Calculated properties

Na$_{2}$S$_{12}$Zn$_{11}$ (space group P$\bar{4}$m2) (face: (1 1 12)) was studied in r²SCAN+rVV10, where its share of the equilibrium shape on {1 1 12} equals 37 %.